First-principles data

1. CaCeCu2Ge2 (space group P-3m1): r²SCAN electrons per atom (filled shells, Ce 5d) 2.4, band centre from the Fermi level (filled shells, Ce 5d) -2.64 eV, electrons per atom (filled shells, Ce 4f) 1.1, band centre from the Fermi level (filled shells, Ce 4f) -0.66 eV, electrons per atom (filled shells, Cu 3d) 9.7, band centre from the Fermi level (filled shells, Cu 3d) -3.16 eV
2. KSr2IrH8 (space group P-3m1): HSE06 calculated band gap 2.88 eV
3. Ca2Pd5In (space group I4/mmm): r²SCAN interband ε2 (0.5 eV) 25, interband ε2 (0.75 eV) 20, interband ε2 (1 eV) 32, interband ε2 (1.25 eV) 42, interband ε2 (1.5 eV) 26, interband ε2 (2 eV) 20
4. Y2Ag2SeS3 (space group Cm): r²SCAN elastic constant (C46) -1.1 GPa